| formula | symmetry | method | remark | ratio of bulk modulus to shear modulus | longitudinal sound velocity [km/s] | transverse sound velocity [km/s] | Debye sound velocity v_D [km/s] | T_Debye [K] | minimum lattice thermal conductivity [W m⁻¹ K⁻¹] |
|---|---|---|---|---|---|---|---|---|---|
| Zr2Se | Pnnm | r2SCAN | metallic, and in good metals electrons carry most of the heat | 2.09 | 5.36 | 2.90 | 3.23 | 353 | 0.84 |